Calculated properties

compound  symmetry  theory  real part of the dielectric function at 633 nm  imaginary part of the relative permittivity at 633 nm
IrNi₂Ba  R3̄m, #166  r2SCAN  -4.7  19
Sn₅Te₇  P3̄m1, #164  r²SCAN+rVV10  9.5  15
Cu₄LaSb₃  P4/mmm, #123  r2SCAN  4.0  23
Al₁₁Re₄  P1̄, #2  r2SCAN  22  10